a free-standing (011) film of 8 cation layers cut from polar orthorhombic (Pca21) HfO2, polar axis c, with 3 H2O taken up on each face and 1 × (H⁺ taken off on the positive face and H⁺ added on the negative face) per 37 Å² cell by r2SCAN+rVV10 (remark: not checked against measurements) -> interlayer separation Δz between cation planes 7 and 8 (plane 1 at the positive polar surface) 1.701 Å
isolated slab with 12 metal-atom layers built from bulk ferroelectric Pca21 ZrO2 in the (001) orientation, polar axis c, with 1 × (OH⁻ added on the positive face and H⁺ added on the negative face) per 27 Å² cell by r2SCAN+rVV10 (remark: not checked against measurements) -> interlayer separation Δz between cation planes 7 and 8 (plane 1 at the positive polar surface) 2.540 Å, interlayer separation Δz between cation planes 8 and 9 (plane 1 at the positive polar surface) 2.542 Å, interlayer separation Δz between cation planes 9 and 10 (plane 1 at the positive polar surface) 2.538 Å, interlayer separation Δz between cation planes 10 and 11 (plane 1 at the positive polar surface) 2.556 Å, interlayer separation Δz between cation planes 11 and 12 (plane 1 at the positive polar surface) 2.510 Å
isolated slab with 8 metal-atom layers built from bulk ferroelectric Pca21 Hf0.5Zr0.5O2 in the (011) orientation, polar axis c, Hf and Zr in alternate planes, with 1 × (F⁻ added on the positive face and H⁺ added on the negative face) per 37 Å² cell by r2SCAN+rVV10 (remark: not checked against measurements) -> interlayer separation Δz between cation planes 7 and 8 (plane 1 at the positive polar surface) 1.608 Å